Task: estimate the r²SCAN result for an In atom (bonded to 6 O at 2.17 to 2.25 Å) in glassy InGaZnO4 (defect-free, quenched sample 4) (remark: such values missed their lab check, which had only other elements; a learned potential made the glass).
Answer: quadrupole coupling C_Q of ¹¹⁵In 153 MHz and field-gradient asymmetry η 0.20